Calculated properties

crystal, case, method, remark, result
gas-phase reaction NH3 + Si(CH3)(OSiH3)3 → CH4 + Si(NH2)(OSiH3)3, second reactant: a molecular model of a methyl; surface modeled: a low-k organosilicate, ωB97M-V//ωB97X-D3(BJ), not checked against measurements, "H(products) − H(reactants) at 298 K -62.2 kJ/mol; reaction Gibbs free energy (T = 100 °C, p = 1 bar) -65.1 kJ/mol; reaction Gibbs free energy (T = 200 °C, p = 1 bar) -65.6 kJ/mol; reaction Gibbs free energy (T = 300 °C, p = 1 bar) -66.1 kJ/mol; reaction Gibbs free energy (T = 400 °C, p = 1 bar) -66.5 kJ/mol"
gas-phase reaction ZrCp(OiPr)3 → ZrCpH(OiPr)2 + Me2CO, -, ωB97M-V//PBE0-D3(BJ), not checked against measurements, "molar enthalpy of reaction, Δ_rH_m, at 298 K 201.9 kJ/mol; reaction Gibbs free energy at 298 K and 1 bar 151 kJ/mol; reaction Gibbs free energy at 500 K and 1 bar 115 kJ/mol; reaction Gibbs free energy at 700 K and 1 bar 79 kJ/mol"
gas-phase reaction SiH3(SiMe3) → SiH2 + SiHMe3, -, PBE0-D3(BJ), -, "molar enthalpy of reaction, Δ_rH_m, at 298 K 243.8 kJ/mol; ΔS_rxn at 298 K and 1 bar 148 J/(mol K)"
the gas-phase reaction Al(CH3)3 + SiH3NHSiH3 → Al(N(SiH3)2)(CH3)2 + CH4, second reactant: a molecular model of an imide bridge; surface modeled: silicon nitride, PBE0-D3(BJ)//ωB97X-D3(BJ), not checked against measurements, H(products) − H(reactants) at 298 K -113.8 kJ/mol